Computed values

amorphous Si75Zn14Mg11 oxide by r²SCAN+rVV10 (remark: a learned potential made the glass) -> density 2.642 g/cm³, Young's modulus 67.4 GPa, mean coordination of the cations 4.03, mean bond length 1.717 Å, formation energy -2.81 eV/atom
a-Hf$_{0.32}$Te$_{0.68}$O$_2$ by r²SCAN with HSE06's shift (remark: a learned potential made the glass) -> calculated Tauc gap 3.64 eV, refractive index at 633 nm 2.088
a-Ta$_{0.64}$Lu$_{0.36}$O$_{2.14}$ by r²SCAN+rVV10 (remark: a learned potential made the glass) -> density 8.063 g/cm³, Young's modulus 100 GPa, mean coordination of the cations 5.96, mean bond length 2.081 Å, formation energy -3.28 eV/atom
a-Se$_{0.7}$Sb$_{0.21}$Ge$_{0.09}$ by r²SCAN+rVV10 (remark: a learned potential made the glass) -> density 4.755 g/cm³, Young's modulus 17.4 GPa, mean coordination 2.45, mean bond length 2.517 Å, formation energy -0.133 eV/atom
a-Ge$_{0.47}$S$_{0.33}$Te$_{0.2}$ by r2SCAN (remark: a learned potential made the glass) -> static dielectric constant 21.4
amorphous Hf72Mg23Y5 oxide by r²SCAN with HSE06's shift (remark: a learned potential made the glass) -> calculated Tauc gap 5.52 eV, refractive index at 633 nm 2.013
a-Se$_{0.58}$As$_{0.23}$Sb$_{0.19}$ by r²SCAN with HSE06's shift (remark: a learned potential made the glass) -> refractive index at 1550 nm 3.081
amorphous hafnium aluminum oxynitride (Al/(Hf+Al) = 0.11, N/(N+O) = 0.25) by r2SCAN (remark: a learned potential made the glass) -> static dielectric constant 22.3